Relaxed structures from a DFT study of these cases:
- a layer of atomic H on the Ru(10-11) surface; 15.1 H atoms/nm²
- subsurface interstitial H under the Ru(10-11) surface
- inward diffusion of H at the Ru(10-11) surface
- outward diffusion of H at the Ru(10-11) surface
- the transition state for diffusion of H into the Ru(10-11) surface

They can include metastable forms, forms that only their symmetry keeps from distorting, and reference structures, such as a clean host or a free molecule. Many lattices were held, and may come from another functional. Learned potentials proposed many of the starting structures, and made any amorphous part.

A slab (10 H and 60 Ru atoms), relaxed in rev-vdW-DF2 with the first 20 atoms held:
70
Lattice="8.3445 0 0 -2.6488 7.9129 0 0 0 24.1" pbc="T T F"
Ru 7.756 1.501 5.5
Ru 5.557 3.083 5.5
Ru 3.358 4.666 5.5
Ru 1.16 6.248 5.5
Ru -1.039 7.831 5.5
Ru 4.023 0.952 5.843
Ru 1.825 2.535 5.843
Ru -0.374 4.117 5.843
Ru 5.772 5.7 5.843
Ru 3.573 7.283 5.843
Ru 5.997 1.376 7.556
Ru 3.798 2.958 7.556
Ru 1.6 4.541 7.556
Ru -0.599 6.123 7.556
Ru 5.547 7.706 7.556
Ru 2.264 0.827 7.899
Ru 0.066 2.41 7.899
Ru 6.212 3.992 7.899
Ru 4.013 5.575 7.899
Ru 1.814 7.158 7.899
Ru 4.238 1.249 9.623
Ru 2.039 2.833 9.622
Ru -0.159 4.417 9.62
Ru 5.987 6 9.624
Ru 3.79 7.582 9.62
Ru 0.505 0.7 9.96
Ru 6.65 2.282 9.958
Ru 4.452 3.866 9.964
Ru 2.253 5.448 9.958
Ru 0.054 7.03 9.961
Ru 2.475 1.119 11.661
Ru 0.278 2.701 11.672
Ru 6.426 4.287 11.67
Ru 4.226 5.87 11.67
Ru 2.023 7.45 11.671
Ru 7.089 0.58 12.02
Ru 4.897 2.166 12.023
Ru 2.7 3.747 12.023
Ru 0.499 5.323 12.019
Ru -1.702 6.909 12.025
Ru 0.676 0.989 13.732
Ru 6.854 2.558 13.74
Ru 4.654 4.145 13.741
Ru 2.45 5.728 13.739
Ru 0.273 7.283 13.731
Ru 5.337 0.437 14.079
Ru 3.149 2.054 14.064
Ru 0.92 3.617 14.08
Ru -1.27 5.18 14.088
Ru 4.867 6.769 14.087
H 2.161 0.683 15.002
Ru 7.316 0.897 15.775
Ru 5.117 2.474 15.764
Ru 2.921 4.054 15.764
Ru 0.729 5.639 15.775
Ru -1.491 7.202 15.8
Ru 3.616 0.35 16.103
Ru 1.384 1.957 16.103
Ru -0.815 3.509 16.091
Ru 5.328 5.083 16.092
Ru 3.137 6.671 16.09
H 0.41 0.556 16.967
H 6.521 2.129 16.96
H 4.326 3.691 16.961
H 2.149 5.276 16.959
H -0.052 6.895 16.967
H 5.074 0.071 17.085
H 0.656 3.251 17.086
H -1.525 4.848 17.05
H 4.632 6.423 17.05

A slab (10 H and 60 Ru atoms), relaxed in rev-vdW-DF2 with the first 20 atoms held:
70
Lattice="8.3445 0 0 -2.6488 7.9129 0 0 0 24.1" pbc="T T F"
Ru 7.756 1.501 5.5
Ru 5.557 3.083 5.5
Ru 3.358 4.666 5.5
Ru 1.16 6.248 5.5
Ru -1.039 7.831 5.5
Ru 4.023 0.952 5.843
Ru 1.825 2.535 5.843
Ru -0.374 4.117 5.843
Ru 5.772 5.7 5.843
Ru 3.573 7.283 5.843
Ru 5.997 1.376 7.556
Ru 3.798 2.958 7.556
Ru 1.6 4.541 7.556
Ru -0.599 6.123 7.556
Ru 5.547 7.706 7.556
Ru 2.264 0.827 7.899
Ru 0.066 2.41 7.899
Ru 6.212 3.992 7.899
Ru 4.013 5.575 7.899
Ru 1.814 7.158 7.899
Ru 4.238 1.251 9.622
Ru 2.04 2.833 9.621
Ru -0.16 4.416 9.622
Ru 5.987 5.999 9.621
Ru 3.788 7.581 9.621
Ru 0.504 0.701 9.96
Ru 6.65 2.283 9.961
Ru 4.451 3.865 9.961
Ru 2.253 5.448 9.961
Ru 0.054 7.03 9.961
Ru 2.477 1.122 11.669
Ru 0.279 2.705 11.668
Ru 6.423 4.287 11.669
Ru 4.225 5.87 11.668
Ru 2.026 7.453 11.669
Ru 7.095 0.583 12.023
Ru 4.898 2.165 12.022
Ru 2.697 3.748 12.022
Ru 0.498 5.33 12.023
Ru -1.699 6.913 12.022
Ru 0.701 0.973 13.737
Ru 6.848 2.559 13.737
Ru 4.648 4.138 13.739
Ru 2.45 5.723 13.737
Ru 0.249 7.304 13.738
Ru 5.323 0.441 14.076
Ru 3.124 2.022 14.081
Ru 0.928 3.605 14.077
Ru -1.274 5.189 14.079
Ru 4.874 6.77 14.079
Ru 7.324 0.899 15.758
Ru 5.121 2.481 15.759
Ru 2.925 4.062 15.76
Ru 0.726 5.648 15.757
Ru -1.476 7.225 15.76
Ru 3.583 0.34 16.079
Ru 1.383 1.923 16.079
Ru -0.813 3.509 16.08
Ru 5.33 5.087 16.081
Ru 3.135 6.674 16.08
H 5.098 0.124 17.019
H 0.379 0.561 16.954
H 6.551 2.139 16.95
H 0.697 3.291 17.019
H 4.326 3.692 16.954
H -1.517 4.85 17.035
H 2.147 5.31 16.95
H 4.63 6.431 17.036
H -0.039 6.868 16.953
H 2.859 1.653 17.056

A slab (10 H and 60 Ru atoms), relaxed in rev-vdW-DF2 with the first 20 atoms held:
70
Lattice="8.3445 0 0 -2.6488 7.9129 0 0 0 24.1" pbc="T T F"
Ru 7.756 1.501 5.5
Ru 5.557 3.083 5.5
Ru 3.358 4.666 5.5
Ru 1.16 6.248 5.5
Ru -1.039 7.831 5.5
Ru 4.023 0.952 5.843
Ru 1.825 2.535 5.843
Ru -0.374 4.117 5.843
Ru 5.772 5.7 5.843
Ru 3.573 7.283 5.843
Ru 5.997 1.376 7.556
Ru 3.798 2.958 7.556
Ru 1.6 4.541 7.556
Ru -0.599 6.123 7.556
Ru 5.547 7.706 7.556
Ru 2.264 0.827 7.899
Ru 0.066 2.41 7.899
Ru 6.212 3.992 7.899
Ru 4.013 5.575 7.899
Ru 1.814 7.158 7.899
Ru 4.237 1.251 9.622
Ru 2.041 2.833 9.622
Ru -0.159 4.417 9.623
Ru 5.986 6.001 9.623
Ru 3.789 7.581 9.622
Ru 0.503 0.703 9.958
Ru 6.65 2.282 9.961
Ru 4.453 3.865 9.957
Ru 2.253 5.449 9.959
Ru 0.054 7.03 9.962
Ru 2.474 1.118 11.667
Ru 0.274 2.699 11.661
Ru 6.419 4.283 11.657
Ru 4.223 5.87 11.667
Ru 2.024 7.452 11.672
Ru 7.093 0.586 12.029
Ru 4.901 2.162 12.024
Ru 2.69 3.753 12.019
Ru 0.496 5.329 12.032
Ru -1.695 6.908 12.024
Ru 0.703 0.969 13.749
Ru 4.637 4.138 13.73
Ru 2.46 5.735 13.749
Ru 6.854 2.569 13.759
Ru 0.26 7.316 13.754
Ru 0.983 3.566 14.037
Ru -1.339 5.225 14.04
Ru 5.329 0.445 14.08
Ru 3.122 2.019 14.068
Ru 4.867 6.763 14.093
H -0.129 4.455 15.094
Ru 7.322 0.886 15.776
Ru 5.102 2.49 15.755
Ru 2.945 4.062 15.758
Ru 0.776 5.723 15.836
Ru -1.466 7.236 15.775
Ru 3.573 0.377 16.089
Ru 1.392 1.921 16.08
Ru 5.327 5.074 16.075
Ru 3.163 6.661 16.103
Ru -0.888 3.435 16.229
H 3.222 2.215 16.645
H 5.079 0.091 17.025
H 0.4 0.534 16.966
H 6.481 2.097 17.031
H 2.189 5.282 16.996
H -0.065 6.898 17
H 0.621 3.148 17.141
H 4.638 6.381 17.08
H 6.69 4.727 17.192
